{"formula": "Al2NP", "sg": "P-4m2", "xc": "LDA", "remark": "doubtful: the average over energy may be far from the value at the Fermi level itself, and can even change the other way", "near-Fermi-level density of states (DOS, window half-width ≈ 0.2 eV) [states/eV per atom]": 0.140}
{"formula": "Ta2Al3", "sg": "C2/m", "xc": "HSE06", "cell volume per atom [A^3/atom]": 16.5}